gaseous Mo(O)HCl⁺, quartet, rearranged, cation of: chlorohydridooxomolybdenum by B2GP-PLYP-D3(BJ)//ωB97X-D3(BJ) -> electronic energy difference E(doublet) − E(quartet) 0.07 eV
gaseous Ta(SH)⁻, quartet, anion of: (sulfanyl)tantalum by r²SCAN-D4//ωB97X-D3(BJ) (remark: the doublet is spin-contaminated, so the true gap may differ much) -> electronic energy difference E(doublet) − E(quartet) 0.42 eV
gaseous W(CO)2⁺, quartet, cation of: dicarbonyltungsten by B2GP-PLYP-D3(BJ)//ωB97X-D3(BJ) (remark: the doublet is spin-contaminated, so the true gap may differ much; a ground state's spin is unsure) -> electronic energy difference E(doublet) − E(quartet) 0.52 eV
gaseous RuBr2(CO)⁺, quartet, cation of: dibromo(carbonyl)ruthenium by B2GP-PLYP-D3(BJ)//ωB97X-D3(BJ) (remark: a ground state's spin is unsure) -> electronic energy difference E(doublet) − E(quartet) -0.06 eV
gaseous CoOBr2, name: dibromooxocobalt by PBE0-D3(BJ)//ωB97X-D3(BJ) (remark: the doublet is spin-contaminated, so the true gap may differ much) -> electronic energy difference E(doublet) − E(quartet) 0.51 eV
gaseous RuMe2⁺, quartet, cation of: dimethylruthenium by B2GP-PLYP-D3(BJ)//ωB97X-D3(BJ) (remark: the doublet is spin-contaminated, so the true gap may differ much) -> electronic energy difference E(doublet) − E(quartet) 0.51 eV
gaseous WCl3Br⁻, quartet, anion of: bromotrichlorotungsten by B2GP-PLYP-D3(BJ)//ωB97X-D3(BJ) (remark: the doublet is spin-contaminated, so the true gap may differ much) -> electronic energy difference E(doublet) − E(quartet) 0.30 eV
gaseous Mo(MeCp)2⁺, quartet, cation of: bis(methylcyclopentadienyl)molybdenum by ωB97M-V//ωB97X-D3(BJ) (remark: the doublet is spin-contaminated, so the true gap may differ much) -> electronic energy difference E(doublet) − E(quartet) 0.56 eV
gaseous RuOF2⁺, quartet, cation of: difluorooxoruthenium by ωB97M-V//ωB97X-D3(BJ) (remark: a ground state's spin is unsure) -> electronic energy difference E(doublet) − E(quartet) -0.04 eV
gaseous Co(OH)⁻, quartet, anion of: hydroxocobalt by B2GP-PLYP-D3(BJ)//ωB97X-D3(BJ) (remark: the doublet is spin-contaminated, so the true gap may differ much) -> electronic energy difference E(doublet) − E(quartet) 0.91 eV
gaseous MoOF, name: fluorooxomolybdenum by B2GP-PLYP-D3(BJ)//ωB97X-D3(BJ) (remark: the doublet is spin-contaminated, so the true gap may differ much) -> electronic energy difference E(doublet) − E(quartet) 0.50 eV
gaseous RuOI, name: iodooxoruthenium by ωB97M-V//ωB97X-D3(BJ) (remark: the doublet is spin-contaminated, so the true gap may differ much; a ground state's spin is unsure) -> electronic energy difference E(doublet) − E(quartet) 0.05 eV
gaseous CoO(OH)2, name: dihydroxooxocobalt by PBE0-D3(BJ)//ωB97X-D3(BJ) (remark: the doublet is spin-contaminated, so the true gap may differ much) -> electronic energy difference E(doublet) − E(quartet) 0.54 eV
gaseous MoMeF2, name: difluoro(methyl)molybdenum by r²SCAN-D4//ωB97X-D3(BJ) (remark: the doublet is spin-contaminated, so the true gap may differ much) -> electronic energy difference E(doublet) − E(quartet) 0.50 eV
gaseous FeI2(CO)2⁻, quartet, anion of: dicarbonyldiiodoiron by B2GP-PLYP-D3(BJ)//ωB97X-D3(BJ) (remark: spin-contaminated) -> electronic energy difference E(doublet) − E(quartet) 0.27 eV
gaseous TiEt, name: ethyltitanium by ωB97M-V//ωB97X-D3(BJ) (remark: the doublet is spin-contaminated, so the true gap may differ much) -> electronic energy difference E(doublet) − E(quartet) 0.18 eV
gaseous NbMe⁺, quartet, cation of: methylniobium by ωB97M-V//ωB97X-D3(BJ) (remark: the doublet is spin-contaminated, so the true gap may differ much) -> electronic energy difference E(doublet) − E(quartet) 0.53 eV
gaseous Ta(SH)⁺, quartet, cation of: (sulfanyl)tantalum by r²SCAN-D4//ωB97X-D3(BJ) (remark: the doublet is spin-contaminated, so the true gap may differ much) -> electronic energy difference E(doublet) − E(quartet) 0.31 eV
gaseous Co(allyl)⁻, quartet, anion of: (allyl)cobalt by B2GP-PLYP-D3(BJ)//ωB97X-D3(BJ) (remark: the doublet is spin-contaminated, so the true gap may differ much; a ground state's spin is unsure; an electronic state is unsure) -> electronic energy difference E(doublet) − E(quartet) -0.48 eV
gaseous WCl2Br, name: bromodichlorotungsten by ωB97M-V//ωB97X-D3(BJ) (remark: the doublet is spin-contaminated, so the true gap may differ much) -> electronic energy difference E(doublet) − E(quartet) 0.48 eV
gaseous WBr4⁻, quartet, anion of: tungsten tetrabromide by PBE0-D3(BJ)//ωB97X-D3(BJ) (remark: the doublet is spin-contaminated, so the true gap may differ much) -> electronic energy difference E(doublet) − E(quartet) 0.42 eV
gaseous MoCpBr⁺, quartet, cation of: bromo(cyclopentadienyl)molybdenum by ωB97M-V//ωB97X-D3(BJ) (remark: the doublet is spin-contaminated, so the true gap may differ much) -> electronic energy difference E(doublet) − E(quartet) 0.54 eV
gaseous MoBr2(CO)⁺, quartet, cation of: dibromo(carbonyl)molybdenum by PBE0-D3(BJ)//ωB97X-D3(BJ) (remark: the doublet is spin-contaminated, so the true gap may differ much) -> electronic energy difference E(doublet) − E(quartet) 0.31 eV
gaseous WHCl2, name: dichlorohydridotungsten by B2GP-PLYP-D3(BJ)//ωB97X-D3(BJ) (remark: the doublet is spin-contaminated, so the true gap may differ much) -> electronic energy difference E(doublet) − E(quartet) 0.50 eV